First-principles data

| compound | symmetry | case | method | result |
|---|---|---|---|---|
| Ca3Zn | Pnma | - | vdW-DF-cx | density of states within about 0.4 eV of the Fermi energy 1.048 states/eV per atom |
| PbSnPd6Mg4 | C2/m, no. 12 | - | rev-vdW-DF2 | density of states within about 0.4 eV of the Fermi energy 0.373 states/eV per atom |
| ZrHfCS | R3m, no. 160 | S(i)^{0} defect, 28 atoms/cell | MS1 | density of states within about 0.4 eV of the Fermi energy 0.199 states/eV per atom |
| IrMoZrHf | F-43m, no. 216 | Hf(Ir)^{0} defect, 32 atoms/cell | TASK | density of states within about 0.4 eV of the Fermi energy 0.561 states/eV per atom |
| InScLa | P4/nmm, no. 129 | Sn(In) defect, site fraction 1/8 | r2SCAN+D3(BJ)-ATM | density of states within about 0.4 eV of the Fermi energy 1.259 states/eV per atom |
| HfTiZr8In2 | C2/m | - | HSE | density of states within about 0.4 eV of the Fermi energy 0.894 states/eV per atom; mixing energy relative to HfZr4In and TiZr4In in the Cmmm structure 2.539 meV/atom |
| InPd2RhSc4 | R-3m, no. 166 | - | HSE | density of states within about 0.4 eV of the Fermi energy 0.431 states/eV per atom |
| ScHfPd4Ga2 | P-6m2 | W substituting for Hf, 1 in 4 | GGA-PBEsol | density of states within about 0.4 eV of the Fermi energy 0.544 states/eV per atom |
| GeSi3C3Sn | Amm2, no. 38 | - | r²SCAN | density of states within about 0.4 eV of the Fermi energy 0.079 states/eV per atom |
| Cu7Au5 | C2/m, no. 12 | V(Cu)^{0} defect (site 3 of 4), 36 atoms/cell | GGA-PBEsol | density of states within about 0.4 eV of the Fermi energy 0.304 states/eV per atom |
| InMgCa | Pnma, no. 62 | V(Ca)^{0} defect, 24 atoms/cell | GGA-PBEsol | density of states within about 0.4 eV of the Fermi energy 0.629 states/eV per atom |
| Pd3V13 | Amm2, no. 38 | v(V)^{0} defect (site 3 of 7), 32 atoms/cell | r²SCAN | density of states within about 0.4 eV of the Fermi energy 1.069 states/eV per atom |
| ZnAgPt2Sc4 | R-3m, no. 166 | V(Zn)^{0} defect, 32 atoms/cell | r2SCAN+SOC | density of states within about 0.4 eV of the Fermi energy 0.613 states/eV per atom |
| A15 IrV3 | - | Ge(Ir) defect, site fraction 1/8 | GGA-PBEsol | density of states within about 0.4 eV of the Fermi energy 0.849 states/eV per atom |
| SnV2TaS8 | P2/m, no. 10 | Ga(V) defect (site 2 of 2), site fraction 1/4 | r2SCAN+D3(BJ) | density of states within about 0.4 eV of the Fermi energy 0.303 states/eV per atom; spin polarisation near the Fermi level 74.27 %; total spin moment ms of the cell 3.971 μ_B; highest spin magnetic moment among all atomic sites 1.600 μ_B |
| TaO2 | I41/a, no. 88 | Nb(Ta) defect, site fraction 1/8 | GGA-PBEsol | density of states within about 0.4 eV of the Fermi energy 0.165 states/eV per atom |
| AlW6Ta | P4/mmm, no. 123 | - | GGA-PBEsol | density of states within about 0.4 eV of the Fermi energy 0.696 states/eV per atom |
| Ni2PtCo3Fe6 | Imm2, no. 44 | Pt(Co)^{0} defect (site 3 of 3), 36 atoms/cell | GGA-PBEsol | density of states within about 0.4 eV of the Fermi energy 1.171 states/eV per atom; spin polarisation near the Fermi level -18.71 %; total spin moment ms of the cell 62.67 μ_B; highest spin magnetic moment among all atomic sites 2.599 μ_B |
| In2Pd9Y | P4/mmm, no. 123 | Pd(In)^{0} defect, 24 atoms/cell | HISS | density of states within about 0.4 eV of the Fermi energy 0.434 states/eV per atom |
| ordered HfSe1.75Te0.25 | P3m1, no. 156 | V(Hf)^{0} defect (site 4 of 4), 36 atoms/cell | r²SCAN | density of states within about 0.4 eV of the Fermi energy 0.294 states/eV per atom |
| IrZr3Hf3Sb2 | P31m, no. 157 | Zr(Hf)^{0} defect, 27 atoms/cell | HSEsol | density of states within about 0.4 eV of the Fermi energy 0.517 states/eV per atom |
| Pt3AuZn2 | P4/mmm | neutral Pt vacancy (next to 4 Pt and 8 Zn), 24-atom cell | optPBE-vdW | density of states within about 0.4 eV of the Fermi energy 0.336 states/eV per atom |
| Hf5C4N | C2/m, no. 12 | Zr(Hf) defect (site 1 of 3), site fraction 1/15 | optB88-vdW | density of states within about 0.4 eV of the Fermi energy 0.159 states/eV per atom |
| NiCu6Zn | P4/mmm | - | r²SCAN | density of states within about 0.4 eV of the Fermi energy 0.347 states/eV per atom |